Computed values

CsCaCrCl₆ (No. 149) by r2SCAN+U+rVV10 -> NN Cr–Cl separation 2.37 Å, NN Ca–Cl separation 2.71 Å, NN Cs–Cl separation 3.42 Å